We ran B3LYP-D4/C-PCM on Ge-O bond breaking by F⁻(aq) in GeO₂ modeled as a Ge(OH)₃-OGeH₃ cluster (3 extra explicit H2O, [etchant] = 1 M, associative pathway) (remark: this method missed its lab check) and found that its Gibbs energy change at 25 °C on going from the structure at the foot of the ωB97M-V barrier to the one at its top is 71.0 kJ/mol.

When a shorted capacitor of polar (Pca21) Hf0.5Zr0.5O2 (001) between Ti-ended TiN(111) electrodes (8 cation planes thick, ordered alloy, rock-salt TiN strained to fit the film, abrupt single-domain model, polarization counted from cubic fluorite, polarized from bottom to top, with one O vacancy between cation planes 7 and 8 from the bottom, on a site that is threefold in the bulk, one per 79 Å², neutral cell) is calculated with r²SCAN+rVV10 (remark: not checked against measurements; the film became distorted at an interface), the relaxed d_min(vac–Zr) is 1.88 Å, the relaxed d_min(vac–O) is 2.43 Å and the relaxed d_min(vac–Hf) is 1.99 Å.

When an O atom (bonded to 1 In, 1 Ga and 1 Zn; 3.22 Å from the defect) at interstitial H (charge -1; as H on metal; nearest metals In at 1.8 Å, In at 2.8 Å, Ga at 3.0 Å, Zn at 3.2 Å and In at 3.3 Å) in reduced-density amorphous InGaZnO₄ (ρ = 5.24 g cm⁻³) is calculated with r2SCAN (remark: such values missed their lab check; a learned potential made the glass; usually not the lowest form at this charge; includes a lasting rearrangement of the glass), the nuclear quadrupole coupling constant C_Q of ¹⁷O is 5.61 MHz and the EFG asymmetry parameter η is 0.10.

When the aqueous conversion of [In(C2H4NO2)2(H2O)2]⁺ (octahedral, singlet, ligand bound by 2 amine N and 2 carboxyl O) to [In(C2H4NO2)2(H2O)3]⁺ (capped octahedral, singlet, ligand bound by 2 amine N and 2 carboxyl O) (balanced by liquid water; ligand, in any protonation state: glycinate) is calculated with LC-ωPBE-D3(BJ)/SMD//B3LYP-D4 with no outer waters (remark: not checked against measurements), the standard Gibbs energy difference (products − reactants) at 25 °C is 26.2 kJ/mol.

We ran PBEsol on rescaled r²SCAN geometries on H migration by the interstitial mechanism in W [Im-3m] (remark: the same calculation in r2SCAN missed its lab check on activation energies) and found that its activation barrier for 3D migration neglecting zero-point vibrational energy is 0.21 eV and its ZPE-corrected 3D migration barrier (ZPE from r2SCAN) is 0.17 eV.

We ran HSE06 on Ga on As's site near the interface of pseudomorphic Al0.25Ga0.75As on GaAs(001) (in the Al₀.₂₅Ga₀.₇₅As, 4.9 Å away from interface 1, site bonded to 1 aluminum and 3 gallium atoms) (remark: one site in one model) and found that its total spin magnetization in charge state -2 is 0.00 Bohr magnetons, its d(Ga–Ga), shortest bond of the Ga atom, q = -2 is 2.369 Å and its IAO-based partial atomic charge on Ga at total charge -2 is -0.47 e.

We ran r²SCAN on r²SCAN+rVV10 geometries on a free-standing (001) film of 6 cation layers cut from polar orthorhombic (Pca21) Hf0.5Zr0.5O2 (polar axis c, Hf and Zr in alternate planes, 1×2 cell, with 2 × (OH⁻ added on the positive face and H⁺ added on the negative face), doped with 1 Sr for Hf and 1 O vacancy per 53 Å² cell, dopants in the outermost cation layer at the polarization's positive face) (remark: not checked against measurements; includes a lasting rearrangement of the host) and found that its energy to dissolve NaCl-structure SrO in the host and precipitate monoclinic HfO₂ is -1.293 eV per Sr.

We ran PBEsol on an adsorbed Ir monomer on clean HfO₂(1̄11) (monoclinic phase) (prior to any reaction with the substrate) (remark: the same calculation in r2SCAN+rVV10 missed its lab check; rests on an intact structure that is metastable against reacting with the surface) and found that its adatom binding energy E_b, free-atom reference (positive = bound) is 3.51 eV.

We ran transition-state theory on optB88-vdW//r²SCAN+rVV10 (no better than guessing on published processes) on the initial uptake of RuO4 after the inhibitor (dimethylamino)trimethylsilane (100 Pa; a layer with a one-molecule gap in each cell wherever it stays, which leaves SiOCH with none) on bare Cu(111) vs. methylated amorphous SiO₂ standing in for SiOCH, σ(Si-CH₃) = 2.8 nm⁻², σ(OH) = 1.4 nm⁻² (precursor partial pressure 10 Pa) (remark: r2SCAN+rVV10 missed its lab check on sticking probabilities; first steps on ideal surfaces, not a film's selectivity; one patch of a glass that a learned potential made; the slab may have a lower form; this approach missed its lab check on selectivity; uptake on Cu(111) may be too high; uptake on SiOCH may be too low) and found that its base-10 logarithm of the uptake rate on Cu(111) relative to SiOCH at 150 °C is 12.0, its base-10 logarithm of the uptake rate on Cu(111) relative to SiOCH at 250 °C is 10.5 and its base-10 logarithm of the uptake rate on Cu(111) relative to SiOCH at 350 °C is 9.5.

When vacancy-assisted Ni migration in titanium disilicide (TiSi₂) [Fddd, #70] (substitutional on the Ti site, paired with V_Ti, lattice parameters a < b < c) is calculated with r2SCAN (remark: not checked against measurements), the vacancy–solute binding energy, positive for attraction is 0.47 eV.

We ran r2SCAN on polar orthorhombic (Pca21) Hf0.5Zr0.5O2 with Ga on 3.12% of the cation sites and F on 1.56% of the anion sites (stress-free, one quasi-random Zr16Hf15GaO63F cell, uniform polarization reversal through the tetragonal structure) (remark: not checked against measurements) and found that its ferroelectric switching barrier is 57.7 meV per formula unit, its E_reversed − E_initial (dopants fixed in place) is 10.8 meV per formula unit and its ½ΔP on switching, c-axis component is 48.4 μC cm⁻².

When the (V_{Si}–C_{Si}) defect complex in 4H-silicon carbide [P6₃mc, #186] (4H polytype, charge -2, spin 1, on the hexagonal site of Si and the quasi-cubic site of Si, about C1 symmetry, nucleus: Si with 4 C at 1.82 to 1.91 Å, 3.78 Å from the atom with the most spin) is calculated with DD-PBE0 on HSE06 geometries, the spin density integrated over the atom's Voronoi cell is 0.007 electrons.

We ran HSE06 on r²SCAN geometries on an O atom (bonded to 1 In and 3 Zn; 2.74 Å from the defect) at an O vacancy holding two H (charge 0; as two H on metals; the missing O was bonded to 1 In and 2 Zn; nearest metals Zn at 2.2 Å, In at 2.2 Å, Zn at 2.4 Å, In at 2.9 Å and Zn at 3.2 Å) in amorphous In-Ga-Zn oxide (In:Ga:Zn = 2:1:3) (remark: such values missed their lab check; a learned potential made the glass) and found that its nuclear quadrupole coupling constant C_Q of ¹⁷O is -1.26 MHz.

When the reaction C4H9O2* + H2 → C4H10O2 + H* at a full inhibitor layer of butanal (bound by butanal + H* → C4H9O*; 3.0 per nm²) on hydroxylated monoclinic ZrO2(-111), with 4.5 bridging OH per nm² (1.33 nm² cell, gas at 10 Pa) is calculated with transition-state theory on optB88-vdW//r²SCAN+rVV10 (remark: r2SCAN+rVV10 missed its lab check on layers' densities and losses; the reference surface relaxed to a lower form), the log₁₀ of the net reaction rate per surface site (s⁻¹) at 150 °C, side reactions ignored is -25.3, the log₁₀ of the net reaction rate per surface site (s⁻¹) at 250 °C, side reactions ignored is -18.9, the log₁₀ of the net reaction rate per surface site (s⁻¹) at 350 °C, side reactions ignored is -14.6 and the log₁₀ of the net reaction rate per surface site (s⁻¹) at 450 °C, side reactions ignored is -11.4.

When an O atom (bonded to 1 In, 1 Ga and 1 Zn at 1.88 to 2.09 Å) in amorphous oxide with a metal composition of In:Ga:Zn = 2:1:1 (quenched sample no. 5, free of defects) is calculated with r²SCAN with semicore states (remark: such values missed their lab check; a learned potential made the glass), the nuclear quadrupole coupling constant C_Q of ¹⁷O is 5.39 MHz.

We ran transition-state theory on optB88-vdW//r²SCAN+rVV10 on the reaction Hf(NEtMe)4 → Hf(NEtMe)3* + NEtMe* (opening one of the surface's Si-Si bonds; Hf(NEtMe)4 = tetrakis(ethylmethylamido)hafnium) on silicon (100) surface, 2×1 dimer reconstruction, with one hydrogen atom on each dimer atom (1.18 nm² supercell, gas pressure 10 Pa) (remark: r2SCAN+rVV10 missed its lab check on sticking probabilities; crowded by its periodic images; with estimated vibrations) and found that its log10 of the forward rate constant from the adsorbed state (s⁻¹) at 250 °C is 0.2.

When an O vacancy (charge +1; the missing O was bonded to 2 Ga and 1 Zn; nearest metals Ga at 1.9 Å, Zn at 2.3 Å, Ga at 2.4 Å, Ga at 2.9 Å and Ga at 3.3 Å) in a-GaZnO (Ga:Zn = 2:1) is calculated with LAK on r²SCAN geometries (remark: not checked against measurements; a learned potential made the glass; this form is never the stable one in HSE06), the overall ESR hyperfine broadening from In, Ga and H nuclei (standard deviation σ) is 107.7 mT, the rms width of the whole ESR spectrum from In, Ga and H hyperfine coupling with the dominant nucleus omitted is 2.4 mT and the participation ratio (PR) of the spin density as a fraction of a roughly 170-atom cell is 0.029.

When the Se_{P} defect in In₄AsP₃ [P4̄3m, #215] (alloy with an ordered atomic arrangement) is calculated with r²SCAN+rVV10 with HSE06 band edges + a hydrogenic model with r²SCAN's band mass (remark: this method missed its lab check), the donor level (+1/0) above E_v is 1.14 eV and the donor level (+1/0) below E_c is 0.01 eV.

When Y on Si's site in Si2ON2 [Cmc21] (with the pure elements as reservoirs) is calculated with HSE06 (remark: a hybrid suits this metal reservoir poorly; not checked against measurements), the formation energy with the Fermi level at midgap is 1.29 eV, the ground-state defect charge for E_F − E_V = E_g/2 is -1 e, the defect formation energy at the valence band maximum (q = +3) is 1.67 eV, the defect formation energy at the valence band maximum (q = 0) is 3.58 eV and the defect formation energy at the valence band maximum (q = -1) is 4.59 eV.

When the aqueous-phase hydrolysis of the Si-O linkage by H₃O⁺ in the Si(OH)₃-OSi(OH)F₂ cluster representing SiO₂ (3 extra explicit H2O, [etchant] = 1 M, associative pathway) is calculated with ωB97M-V/SMD//B3LYP-D4 (remark: this method missed its lab check; probably too high, as the hydronium must stay beside the bond), the largest free energy barrier at 25 °C measured from the reactants or any preceding minimum is 85.8 kJ/mol, the log₁₀(k_TST/s⁻¹) per bond (25 °C, [etchant] = 1 M) is -2.2 and the dilute-limit log k at 25 °C (k = second-order Eyring rate constant per bond in M⁻¹ s⁻¹) is -2.2.

When the reaction [C4H10O3P]H* + HfCl4 → [C4H10O3P]HfCl3* + HCl at a full inhibitor layer of butylphosphonic acid (bound by BuPO3H2 + OH* → PC4H10O3* + H2O; 3.4 per nm²) on amorphous TiO2 with 4.1 OH per nm² (1.46 nm² cell, gas at 10 Pa) is calculated with transition-state theory on ωB97M-V//r²SCAN+rVV10 (remark: not checked against measurements; an unconfirmed saddle; one patch of a glass that a learned potential made; with estimated vibrations), the Arrhenius activation energy referenced to the adsorbed state at 250 °C is 0.94 eV, the log10 of the forward rate constant from the adsorbed state (s⁻¹) at 250 °C is 4.0 and the log10 of the reaction probability per impingement at T = 250 °C is 0.0.

When HI adsorbed at the (011) face of PtSi with Si termination (axis convention b < a < c) is calculated with rev-vdW-DF2 (remark: this method missed its lab check on binding energies; some starts fell apart, so it may be short-lived), the ΔG_ads (harmonic approximation, 200 °C, 10 Pa) is 0.74 eV, the ΔG_ads (harmonic approximation, 300 °C, 10 Pa) is 0.94 eV and the ΔG_ads (harmonic approximation, 400 °C, 10 Pa) is 1.15 eV.

We ran r2SCAN on Gd-doped wurtzite GaN with Gd on 8.33% of cation sites (ε = +2% (biaxial), (0001) film, Ga₄₄Gd₄N₄₈ SQS supercell, collective wurtzite-to-wurtzite inversion via the layered-hexagonal geometry) (remark: not checked against measurements) and found that its ferroelectric switching barrier is 423.2 meV per formula unit and its E_reversed − E_initial (dopants fixed in place) is 0.5 meV per formula unit.

When Re on Se's site in free-standing monolayer 2H-WSe2 is calculated with HSE06, the charge state with the lowest formation energy at midgap E_F is 0.00 e, the most positive thermodynamically stable charge is 0.00 e and the most negative stable charge state is -1 e.